intermetallic CoAuPb4 (space group I422, No. 97), (100) surface, 13.8 Å slab | PBEsol (remark: doubtful: it includes the strain energy of another functional's geometry) | surface energy: 0.49 J/m^2
Sr3CdIrO6 (strontium cadmium iridium oxide) (space group R-3c, No. 167) | PBEsol (remark: doubtful) | near-Fermi-level density of states (DOS, window half-width ≈ 0.4 eV): 0.343 states/eV per atom | spin polarization near the Fermi level: -42.24 %
intermetallic FePtPdNi (space group Pmmm, No. 47) | vdW-DF (remark: doubtful: it includes the strain energy of another functional's geometry) | heat of formation: -0.08 eV per atom
L10 MnGa (space group P4/mmm, No. 123), (110) surface, 9.4 Å slab | PBE | near-Fermi-level density of states (DOS, window half-width ≈ 0.2 eV): 0.700 states/eV per atom | spin polarization near the Fermi level: -5.41 % | largest local magnetic moment (spin contribution): 3.041 μ_B